First-principles data

[r2SCAN meta-GGA] amorphous Ga-Zn oxide (Ga:Zn = 1:1), O atom (bonded to 3 Ga and 1 Zn; 3.47 Å from the defect) at an O vacancy (charge +2; the missing O was bonded to 2 Ga and 1 Zn; nearest metals Zn at 1.6 Å, Ga at 2.2 Å, Ga at 2.6 Å, Zn at 3.2 Å and Ga at 3.3 Å) (remark: not checked against measurements; a learned potential made the glass; includes a lasting rearrangement of the glass; without the cell's charged background, about 0.2 eV higher per unit of positive charge; with the core hole its sign may differ): initial-state chemical shift of the O 1s binding energy from its mean in the defect-free film = 1.18 eV, initial-state O 1s core-level shift (CLS) from the same atom's binding energy in the pristine structure = -0.07 eV